DFT results

formula	space group	case	theory	result
Ga$_5$Al$_2$PAs$_6$	Cm, no. 8	-	DFT (PBE)	calculated largest spacing between adjacent energy levels near the Fermi level 0.921 eV; calculated energy of the lowest unoccupied state relative to the highest occupied state 0.921 eV
α-NbPd$_3$	-	-	DFT (PBE)	near-Fermi-level density of states (DOS, window half-width ≈ 0.2 eV) 0.471 states/eV per atom; Fermi-surface average of v$_F$ 4.576 10⁵ m/s
Ga3ScAl2N6	P31m	(10-10) surface, 14.5 Å film	DFT (PBEsol)	calculated smallest valence-to-conduction band gap at the same k-point 2.318 eV
cadmium germanium nitride	-	(11$\bar{2}$0) surface slab, approximately 8 Å thick, indexed in the unit cell of the ordered structure	DFT (PBEsol)	ionisation energy 5.04 eV